Computed values

| formula | case | theory | remark | result |
|---|---|---|---|---|
| bilayer of MoSiGeN4 (N-Ge-N-Mo-N-Si-N from the bottom) on MoSi2N4 in AbBcBbA BcCaCcB stacking | stacking listed bottom to top, anions in uppercase, layers strained to a common in-plane lattice constant | HSE06 on r2SCAN+rVV10 geometries | not checked against measurements | calculated bandgap 1.4 eV |
| antipolar orthorhombic Pbca ZrO<sub>2</sub> with a lutetium cation fraction of 6.25% and a compensating oxygen-vacancy concentration of 1.56% of O sites | lattice-matched to the polar phase's (111) plane under -2% biaxial strain, own minimum-energy orientation, cation disorder from a single Zr<sub>30</sub>Lu<sub>2</sub>O<sub>63</sub> SQS | HSE06 on r2SCAN+rVV10 geometries | not checked against measurements | calculated bandgap (counting any defect levels) 4.8 eV |
| Y,P-codoped polar orthorhombic Hf<sub>0.5</sub>Zr<sub>0.5</sub>O<sub>2</sub> (Pca2₁) with 6.25% Y and 6.25% P on the cation sites | zero stress, one Hf<sub>14</sub>Zr<sub>14</sub>Y<sub>2</sub>P<sub>2</sub>O<sub>64</sub> special quasirandom structure (SQS) | HSE | not checked against measurements | calculated bandgap (counting any defect levels) 5.5 eV |
| polar orthorhombic (Pca21) HfO2 with Sr on 6.25% of the cation sites and compensating vacancies on 3.12% of the O sites | clamped to the polar phase's (001) plane at 0% biaxial strain, in its own lowest orientation, one quasi-random Hf30Sr2O62 cell | GGA-PBEsol | not checked against measurements | calculated bandgap (counting any defect levels) 3.6 eV |
| (Ca, Mo) co-doped monoclinic HfO<sub>2</sub> (P21/c) with 3.12% Ca and 3.12% Mo on the cation sites | zero stress, one Hf<sub>30</sub>CaMoO<sub>64</sub> special quasirandom structure (SQS) | HSE06 on r2SCAN+rVV10 geometries | not checked against measurements | calculated bandgap (counting any defect levels) 2.9 eV |
| layered hexagonal phase of GaN with a chromium cation fraction of 16.7%, constrained to stay flat | zero stress, one Ga<sub>40</sub>Cr<sub>8</sub>N<sub>48</sub> special quasirandom structure (SQS) | r2SCAN+rVV10 | the same calculation in HSE06 missed its lab check | calculated bandgap (counting any defect levels) 0.5 eV |
| layered hexagonal (held flat) AlN with Mg on 12.5% of the cation sites and Hf on 12.5% of the cation sites, with the dopants filling whole columns along c | σ = 0, Al<sub>36</sub>Mg<sub>6</sub>Hf<sub>6</sub>N<sub>48</sub> supercell | HSE06 on r2SCAN+rVV10 geometries | this method missed its lab check | calculated bandgap (counting any defect levels) 3.4 eV |
| antipolar orthorhombic (Pbca) ZrO2 | clamped to the polar phase's (101) plane at 0% biaxial strain, in its own lowest orientation | HSE06 on r2SCAN+rVV10 geometries | not checked against measurements | calculated bandgap 5.5 eV |